compound; space group; theory; remark; net magnetic moment [μB/atom]
Er2CTe; P63/mmc, #194; r²SCAN+rVV10; 4f moments left out; 0.0
Ti3CN2; P-3m1; DFT (r2SCAN); -; 0.0
Ba8La; I4/mmm, #139; DFT (r2SCAN); -; 0.1
Ti4Rh7Ge6; Im-3m, #229; DFT (r2SCAN); -; 0.0
Mn2B3; Cmcm, #63; DFT (r2SCAN); the magnetic order is undecided; 0.0
Bi4GaTe7; P-3m1, #164; r²SCAN+rVV10; -; 0.0
crichtonite-type BaMn3Ti18O38; -; r²SCAN+U; the magnetic order is undecided; 0.2
NiAuGa4; P4/mmm, #123; DFT (r2SCAN); -; 0.0
Ag2HgCl5; C2/c, #15; r²SCAN+rVV10; the magnetic order is undecided; 0.0
LaZrIr; P4/nmm; DFT (r2SCAN); -; 0.0
PbMnO(BO3); Pnma, #62; r²SCAN+U; -; 0.6
Ho2Zn; I4/mmm, #139; vdW-DF3-opt2; 4f moments left out; 0.0
InSbS3; Cmc21; HSE06+D3; -; 0.0
double perovskite strontium aluminum tantalate; -; r²SCAN0; -; 0.0
Hf2TiC2; C2/m, #12; DFT (r2SCAN); -; 0.0
Y3Sn; Pm-3m, #221; DFT (PBEsol); -; 0.0
wurtz-stannite Cu2MgSiS4; -; DFT (r2SCAN); -; 0.0
Ti4MoTe4; I4/m, #87; DFT (PBEsol); -; 0.0
Mn2Ga3; P4/m, #83; DFT (r2SCAN); -; 0.0
Ni4Sn; Imma, #74; DFT (r2SCAN); -; 0.3
La3Al2; Immm; DFT (r2SCAN); -; 0.0
silver vanadium phosphorus oxide; C2/m, #12; r²SCAN+rVV10; -; 0.0
Y3Co; Pnma; DFT (r2SCAN); -; 0.0
InSbSe; Pnma, #62; r²SCAN+rVV10; -; 0.0
SrAg2O2; I41/amd, #141; DFT (r2SCAN); -; 0.0
strontium metaniobate; Pnma, #62; hybrid DFT (HSE06); -; 0.0
La3AgSnSe7; P63, #173; r²SCAN+rVV10; -; 0.0
NdAuGa3; I4mm, #107; DFT (r2SCAN); 4f moments left out; 0.0
KDy(CO3)2; C2/c, #15; r²SCAN+rVV10; 4f moments left out; 0.0
Ca2Si5N8; Cc, #9; hybrid DFT (HSE06); -; 0.0
BaLa3Te4; Cmmm, #65; r²SCAN+rVV10; -; 0.0
BaTa4O6; P4/mmm, #123; DFT (r2SCAN); -; 0.0